First-principles data

| compound | space group | system | method | remark | result |
|---|---|---|---|---|---|
| reaction Cu(Cp)* → Cu* + (Cp)* on Al-terminated θ-CuAl2(001) | - | - | r2SCAN+rVV10//rev-vdW-DF2 | the same calculation in rev-vdW-DF2 missed its lab check; the saddle has no imaginary mode on a rigid slab; the surface itself rearranges | intrinsic activation energy of the surface step, from the adsorbed reactant 0.45 eV |
| S-doped InAs (F-43m, 6.25% of As sites substituted, 1.1×10²¹ cm⁻³) | - | periodic doping, neutral charge state, lattice vectors held at pristine r2SCAN+rVV10 values, SOC off | TASK on r2SCAN geometries | not checked against measurements | carrier group velocity at the Fermi surface divided by that of the pristine host band, corrected for the array's zone folding 0.99; spectral weight retained by the unfolded band at EF 91 %; S character of the band at the Fermi surface 4.9 %; pre-doping band weight on the replaced atom at EF 3.1 % |
| α-cristobalite SiO2(101) with 4.9 single silanols per nm² | - | band of the antisymmetric Si-H stretch of SiH3 bonded to O (one mode per cell) at the reacting site after the step Hf-O-H* + SiH3(NiPr2) → Hf-O-SiH3* + HNiPr2 (earlier: HfCl4 binds at O-H and loses Cl as HCl, then H2O replaces the grafted group's Cl with OH, releasing HCl (three times)), 1.6 nm² cell | r2SCAN+rVV10 | such values missed their lab check in r2SCAN+rVV10; the product may have lower forms | harmonic frequency 2215 cm-1; anharmonic frequency (Morse estimate) 2138 cm-1; harmonic wavenumber after deuteration (H → D) 1601 cm-1 |
| MoO₂Br(a) → MoOBr(a) + O(a) on the Si-terminated (110) face of Mo₃Si | - | - | optB88-vdW//rev-vdW-DF2 | this method puts whole depositions too far uphill | reaction energy relative to isolated adsorbed species, without coadsorbate interactions 0.14 eV |
| TaReSi | Ima2, no. 46 | r2SCAN-relaxed structure, c < a < b | r²SCAN | - | ballistic conductance per unit area across the (111) plane 0.154 ×10¹⁵ S/m² |
| YZn₃ | Pnma, no. 62 | r²SCAN meta-GGA geometry, axes labelled c, a, b from longest to shortest | LAK + Boltzmann transport with a constant mean free path | the same calculation in r2SCAN missed its lab check | ordinary RH at 295 K (H ∥ a, low-field limit, negative if electron-like) 2.25 ×10⁻¹⁰ m³/C; initial slope dρ_H/dB of the ordinary Hall resistivity for B ∥ b at 295 K (negative if electron-like) 1.55 ×10⁻¹⁰ m³/C; initial slope dρ_H/dB of the ordinary Hall resistivity at 295 K for B ∥ c (negative if electron-like) 6.00 ×10⁻¹⁰ m³/C; ordinary RH at 295 K (low-field limit, directional average, negative if electron-like) 3.27 ×10⁻¹⁰ m³/C |
| H₂O₂-induced oxidation in water of the In–P linkage in an In(OH)₂(H₂O)–PH₂ cluster representing InP | - | pathway other than the lowest located, oxidation via two or more elementary steps, 3 additional waters treated explicitly, 1 molar etchant | r2SCAN-D4/SMD//B3LYP-D4 | this method missed its lab check; the metal has fewer neighbors than in many solids, so may react far more easily than its film; the metal may hold too few waters; ωB97M-V's barriers on metals are below measured ones | largest free energy barrier at 25 °C measured from the reactants or any preceding minimum 87.0 kJ mol⁻¹ |
| BH2OCH(CH2N(CH3)2)(CH3) adsorbed on Cu(111) | - | - | RPBE//rev-vdW-DF2 | the same calculation in rev-vdW-DF2 missed its lab check | Ead (negative = bound) 0.95 eV; formation energy with gas-phase BH₃, H₂O, CH₄, NH₃ and H₂ molecules as reference 5.06 eV |